(101̄0) Ti₃Ni₃Ge₂Si surface (space group No. 189), slab thickness = 16.0 Å
functional: DFT-LDA
mean density of states in a window of roughly ±0.2 eV centred on EF: 0.838 states/eV per atom

Cd₄HgTeSSe₃ (space group No. 6)
functional: DFT (PBEsol)
Cd₄HgS₂Se₃–Cd₄HgTe₂Se₃ mixing energy (R3m endmembers as reference): 0.644 meV/atom

NbS₂H, Te_S in a sheet, 1 of 18 replaced
functional: HSE06 hybrid DFT
remark: doubtful
ionisation energy: 7.07 eV

Co-Cu-Al compound CoCu₂Al₄ (space group No. 12)
functional: MACE-MPA-0 (machine-learned potential)
B0: 116 GPa

CdGa2SnAs4 (space group I-42m), Sc substituting for Sn, 1 in 5
functional: HSE06 hybrid DFT
calculated largest Eg near the Fermi energy: 0.818 eV
calculated energy gap between occupied and unoccupied states: 0.000 eV

lithium iron chloride (Li₆FeCl₈) (space group No. 225), Br_Cl (6-fold site), 6.25% Br doping
functional: PBEsol+DMFT
largest long-lived d-shell local moment in the paramagnetic state: 3.868 μB
max. instantaneous d moment: 3.885 μB

trigonal Na₃InCl₆, S_Cl, 1 of 24 replaced
functional: vdW-DF2
remark: doubtful: it includes the strain energy of another functional's geometry
substitutional energy: 2.62 eV

(111) Cu3Au-type Pt₃In surface, slab thickness = 4.6 Å
functional: r2SCAN+D3(BJ)+SOC
γ_surf: 1.88 J/m2

Pt₅NiGeSi₂ (space group No. 5)
functional: MS-PBEl
mean density of states in a window of roughly ±0.4 eV centred on EF: 0.323 states/eV per atom

(110) Ta₂CN surface (space group No. 36), slab thickness = 12.4 Å
functional: HSE06 hybrid DFT
remark: doubtful: it includes the strain energy of another functional's geometry
γ_surf: 2.90 J/m2

manganese cobalt silicide (Mn₃Co₄Si) (space group No. 139), Zn_Mn (site 1 of 2), 1 of 12 replaced
functional: MACE-MPA-0 (machine-learned potential)
substitutional energy: 0.43 eV

nickel platinum silicide (NiPtSi₂) (space group No. 31)
functional: HSE06 hybrid DFT
B0: 188 GPa

scandium nickel phosphide (ScNi₂P₂) (space group No. 164), Nb_Sc, 1 of 6 replaced
functional: DFT (PBEsol)
mean density of states in a window of roughly ±0.4 eV centred on EF: 0.673 states/eV per atom

PbCl2-type SnCl₂, Bi_Sn, 12.5% Bi doping
functional: rev-vdW-DF2
total spin moment per cell: 0.999 μB
largest on-site spin moment: 0.403 μB

HfZn3Al3 (space group R-3m)
functional: r2SCAN+SOC
heat of formation: -0.15 eV per atom

Ag₂Hg₆BiSbO₁₂ (space group No. 148)
functional: SevenNet-l3i5+D3(BJ) (machine-learned potential)
polycrystalline shear modulus in the Voigt-Reuss-Hill approximation: 20.01 GPa
Young's modulus (Voigt–Reuss–Hill average): 53.44 GPa
highest Gamma-point phonon wavenumber of the calculated cell: 616.3 1/cm
Hill-averaged Poisson ratio: 0.336
polycrystalline longitudinal sound velocity: 2.965 km s⁻¹
speed of sound (shear waves, polycrystal): 1.474 km s⁻¹

ordered Cd₀.₅Hg₀.₅Te (space group No. 14), neutral Hg_Cd, 32-atom supercell, elemental reference states
functional: MACE-MPA-0 (machine-learned potential)
remark: doubtful: it includes the strain energy of another functional's geometry
formation enthalpy: 0.58 eV

BaGe2 (space group Pnma), La substituting for Ba (9-fold site), 1 in 16
functional: r2SCAN+D3(BJ)
substitutional energy: 0.38 eV

Fe-Pd-Ag compound Fe₂Pd₆Ag (space group No. 12), (100) face, slab thickness = 8.1 Å
functional: DFT-LDA
mean density of states in a window of roughly ±0.2 eV centred on EF: 0.695 states/eV per atom
spin polarization near the Fermi level: -45.35 %
largest on-site spin moment: 3.223 μB

(101̄0) Ga₆P₅As surface (space group No. 157), slab thickness = 17.4 Å
functional: DFT (PBEsol)
ionisation energy: 5.18 eV

silver indium titanium selenide (Ag₃InTiSe₄) (space group No. 215)
functional: M06-SX
directionally averaged hole effective mass (harmonic mean): 0.590 m_e

Ba-Pt-Pd-Al compound BaPtPdAl₂ (space group No. 67), (110) face, slab thickness = 4.5 Å
functional: HISS
work function Φ: 2.43 eV

GeSc2Te4 (space group I-4m2), (100) surface, 11.6 Å film
functional: HSE06 hybrid DFT
electron affinity χ: 3.99 eV

mercury phosphide (HgP₂) (space group No. 96), Sb_P (next to 2 P), 1 of 32 replaced
functional: r2SCAN meta-GGA
calculated largest Eg near the Fermi energy: 1.135 eV
calculated energy gap between occupied and unoccupied states: 1.135 eV

B2 NiMn (space group Pm-3m), Li substituting for Mn, 1 in 16
functional: r2SCAN meta-GGA
lattice parameter a: 2.911 angstrom
mean dopant-site bond length (CN = 8): 2.534 angstrom
change in cell volume per atom: -0.798 %

(110) B19 TiPt surface (space group No. 51), slab thickness = 7.1 Å
functional: DFT (PBEsol)
mean density of states in a window of roughly ±0.2 eV centred on EF: 0.910 states/eV per atom

V-Mo-Fe compound V₂MoFe (space group No. 225), (110) face, slab thickness = 8.3 Å
functional: DFT-LDA
remark: doubtful: it includes the strain energy of another functional's geometry
γ_surf: 3.20 J/m2

Cs₄HClBr₂ (space group No. 10), S_Br (site 2 of 2), 1 of 8 replaced
functional: HSE06 hybrid DFT
substitutional energy: 3.01 eV

magnesium ruthenium oxide (MgRuO₄), film, in (001) orientation,, film thickness ca. 8 Å, Miller indices {101} in the underlying tetragonal lattice, S substitution at the outermost O positions
functional: HSE06 hybrid DFT
remark: doubtful
calculated band gap Eg: 0.88 eV

Sc-Ti-Co-Au compound ScTiCo₈Au₂ (space group No. 115)
functional: OFR2
remark: doubtful
mean density of states in a window of roughly ±0.4 eV centred on EF: 1.103 states/eV per atom
spin polarization near the Fermi level: -66.06 %
largest on-site spin moment: 1.562 μB

Ti-Bi compound Ti₃Bi (space group No. 223), Si_Bi, 1 of 8 replaced
functional: DFT (PBEsol)
substitutional energy: -1.43 eV

Ru-Pt-Pd compound RuPt₆Pd (space group No. 123), neutral Va_Pt (next to 8 Pt and 4 Ru), 32-atom supercell, elemental reference states
functional: r2SCAN meta-GGA
formation enthalpy: 0.63 eV